Calculated properties

Calculations on a (001) slab of CaSe₂O₅ (calcium pyroselenite) [Pbca] (top layer O, then O) with r²SCAN yield an outward relaxation of surface O atoms relative to the slab center of -0.55 angstrom.
With r²SCAN, we obtain for CsRb₂SiF₇ (110) [P4/mbm] (top layer half a plane of Cs₂F₂, then Rb) an outward relaxation of surface Cs atoms relative to the slab center of -0.14 angstrom and an outward relaxation of surface F atoms relative to the slab center of -0.22 angstrom.
With r²SCAN, we obtain for In₅S₈ (100) [F4̄3m] (top layer 2 S, then In₂S₂) an outward relaxation of surface S atoms relative to the slab center of 0.15 angstrom.
Calculations on SrRh₂ (100) [Fd3̄m] (top layer half a plane of Rh, then Sr) with r²SCAN yield an outward relaxation of surface Rh atoms relative to the slab center of -0.30 angstrom.
Calculations on La₂GaN₃ (001) [C2/c] (top layer N, then La) with r²SCAN yield an outward relaxation of surface N atoms relative to the slab center of -0.21 angstrom.
Calculations on In₆WO₁₂ (101̄1) [R3̄] (top layer InO₂, then In) with r²SCAN yield an outward relaxation of surface In atoms relative to the slab center of -0.22 angstrom.
With r²SCAN, we obtain for SrMgSbF (100) [P4/nmm] (top layer SrMgSbF, then SrMgSbF) an outward relaxation of surface Sr atoms relative to the slab center of -0.37 angstrom, an outward relaxation of surface Mg atoms relative to the slab center of 0.06 angstrom, an outward relaxation of surface Sb atoms relative to the slab center of 0.12 angstrom and an outward relaxation of surface F atoms relative to the slab center of -0.42 angstrom.
Calculations on Cs₂Ni(NO₃)₄ (010) [P1̄] (top layer O (out of 3 O), then N, 2 O (out of 3 O) and O) with r2SCAN+U yield an outward relaxation of surface O atoms relative to the slab center of -0.16 angstrom.
With r²SCAN, we obtain for the (111) surface of Ni3Cu [Pm-3m] (ending in Ni3Cu over Ni3Cu) an outward relaxation of surface Ni atoms relative to the slab center of -0.04 angstrom and an outward relaxation of surface Cu atoms relative to the slab center of 0.05 angstrom.
Calculations on LaSb₃O₉ (001) [Cmcm] (top layer half a plane of LaO, then O) with r²SCAN yield an outward relaxation of surface O atoms relative to the slab center of 0.06 angstrom and an outward relaxation of surface La atoms relative to the slab center of -0.29 angstrom.
With r²SCAN, we obtain for the (001) surface of RbLaF4 [Pnma] (ending in Rb over F) an outward relaxation of surface Rb atoms relative to the slab center of -0.13 angstrom.
Calculations on TeSe (110) [I4/mmm] (top layer TeSe, then TeSe) with r2SCAN+rVV10 yield an outward relaxation of surface Te atoms relative to the slab center of 0.08 angstrom and an outward relaxation of surface Se atoms relative to the slab center of -0.18 angstrom.
Calculations on the (010) surface of Y2(CO3)2(C2O4)·2H2O [Cmcm] (ending in half a plane of O over C) with r2SCAN+rVV10 yield an outward relaxation of surface O atoms relative to the slab center of -0.41 angstrom.
With r²SCAN, we obtain for a (011) slab of BiF₃ (bismuth(III) fluoride) [Pnma] (top layer F, then Bi) an outward relaxation of surface F atoms relative to the slab center of 0.24 angstrom.
With r²SCAN, we obtain for the (001) surface of Ti8C2N3 [C2/m] (ending in half a plane of N over 4 Ti) an outward relaxation of surface N atoms relative to the slab center of -0.17 angstrom.
With r²SCAN, we obtain for VPd₂ (001) [Immm] (top layer Pd, then V) an outward relaxation of surface Pd atoms relative to the slab center of 0.00 angstrom.
With r2SCAN+rVV10, we obtain for the (0001) surface of Zr2PSe2 [R-3m] (ending in Se over Zr) an outward relaxation of surface Se atoms relative to the slab center of 0.01 angstrom.
With r²SCAN, we obtain for the (101) surface of LaAu2Si2 [I4/mmm] (ending in half a plane of La over Au) an outward relaxation of surface La atoms relative to the slab center of -0.23 angstrom.
With r2SCAN+U+rVV10, we obtain for brucite-type nickelous hydroxide (011̄3) (top layer 0.5 H (out of NiH₂), then half a plane of O, Ni₀.₅H₀.₅ (out of NiH₂), half a plane of O, half a plane of O, Ni₀.₅H₁.₅ (out of NiH₂), half a plane of O, O, NiH₁.₅ (out of NiH₂) and O) an outward relaxation of surface H atoms relative to the slab center of -0.07 angstrom.
With r2SCAN+rVV10, we obtain for a (0001) slab of TlBiTe₂ (thallium bismuth ditelluride) [R3̄m] (top layer half a plane of Tl, then Te) an outward relaxation of surface Tl atoms relative to the slab center of -0.30 angstrom.
With r²SCAN, we obtain for the (10-11) surface of TiNbC2 [R-3m] (ending in half a plane of Ti over C) an outward relaxation of surface Ti atoms relative to the slab center of -0.20 angstrom.
Calculations on Sr₂FeTaO₆ (010) [P2₁/c] (top layer half a plane of O, then half a plane of O and Sr₂FeTaO₂) with r2SCAN+U yield an outward relaxation of surface O atoms relative to the slab center of -0.14 angstrom.
With r²SCAN, we obtain for Sr₂Sb₂O₂S₃ (010) [C2/m] (top layer Sr₂Sb₂O₂S₃, then Sr₂Sb₂O₂S₃) an outward relaxation of surface Sr atoms relative to the slab center of -0.01 angstrom, an outward relaxation of surface Sb atoms relative to the slab center of -0.05 angstrom and an outward relaxation of surface O atoms relative to the slab center of 0.09 angstrom.
With r²SCAN, we obtain for L10 PtZn (100) [P4/mmm] (top layer half a plane of Pt, then Zn) an outward relaxation of surface Pt atoms relative to the slab center of -0.25 angstrom.